{"compound": "Si", "space_group": "Fd-3m", "system": "ordered alloy with C on 1 of 32 Si sites, neutral Si31C cell of symmetry I-43m, in shear on (111) along [11-2], other stresses relaxed", "method": "r2SCAN meta-GGA", "energy increase ΔE relative to the unsheared crystal at 42% shear strain [meV/atom]": 366.5}
{"compound": "GaN", "space_group": "P63mc, No. 186", "system": "B4 structure, tensile axis ∥ [2-1-10], uniaxial stress state", "method": "r2SCAN meta-GGA", "stored elastic energy at 1% elongation [meV/atom]": 1.0, "stored elastic energy at 2.5% elongation [meV/atom]": 6.4, "stored elastic energy at 5% elongation [meV/atom]": 24.6, "stored elastic energy at 7.5% elongation [meV/atom]": 53.1, "stored elastic energy at 10% elongation [meV/atom]": 90.6, "stored elastic energy at 12.5% elongation [meV/atom]": 135.2}